Simulation summary

| formula | space group | method | remark | result |
|---|---|---|---|---|
| MgCdZn2O4(102) slab | I-42m | r²SCAN | - | valence band maximum below the vacuum level 5.85 eV |
| YCuTe2 | P2/m | r²SCAN | another defect is cheaper | ΔE for the lowest-energy site swap of two unlike atoms 0.94 eV |